First-principles data

HSE06 gives Ti on Al's site next to Y on Al's site in wurtzite AlN in P63mc (charge 0, spin 1/2, about Cs symmetry, nucleus: Al with 4 N at 1.87 to 1.91 Å, 2.95 Å from the atom with the most spin, mean of 2 alike) (remark: the isotropic part lacks core polarization) a ²⁷Al isotropic hyperfine coupling constant of 2.80 MHz and a ²⁷Al anisotropic hyperfine constant b (A∥ = a + 2b) of 0.59 MHz.